Calculated properties

When the recoil ejection of H from the surface of clean W(110) + 28.3 H/nm² (kick along the outward normal to the H atom, which has 1 H-W bond to the surface and is outermost, 0.85 nm² cell at 0 K, one trajectory after a recoil of 2.563 eV) is calculated with r²SCAN molecular dynamics, the force pulling the H back (at 2.6 fs) is 2.43 eV/Å, the force pulling the H back (at 6.39 fs) is 1.20 eV/Å, the force pulling the H back (at 12.83 fs) is 0.31 eV/Å, the force pulling the H back (at 22.17 fs) is 0.09 eV/Å and the force pulling the H back (at 31.54 fs) is 0.04 eV/Å.
We ran r²SCAN molecular dynamics on the recoil ejection of H from the surface of Si(100)-(2×1), with one NH2 and one H on each dimer, and every NH2 on the same side of the row (kick along the outward normal to the H atom, which has 1 H-N bond to the surface and is outermost, 1.18 nm² cell at 0 K, one trajectory after a recoil of 5.447 eV) and found that its force pulling the H back (at 1.76 fs) is 4.96 eV/Å, its force pulling the H back (at 4.1 fs) is 4.28 eV/Å, its force pulling the H back (at 8.45 fs) is 0.44 eV/Å, its force pulling the H back (at 14.72 fs) is 0.02 eV/Å and its force pulling the H back (at 21.06 fs) is 0.03 eV/Å.
When the recoil ejection of H from the surface of amorphous SiO2 with 4.1 Si-CH3 per nm² (kick along the outward normal to the H atom, which has 1 H-C bond to the surface and is outermost, 1.45 nm² cell at 0 K, one trajectory after a recoil of 5.086 eV) is calculated with r²SCAN molecular dynamics (remark: a learned potential made the glass), the force pulling the H back (at 1.83 fs) is 4.35 eV/Å, the force pulling the H back (at 4.27 fs) is 3.69 eV/Å, the force pulling the H back (at 8.17 fs) is 1.23 eV/Å, the force pulling the H back (at 16.93 fs) is 0.17 eV/Å and the force pulling the H back (at 31.77 fs) is 0.00 eV/Å.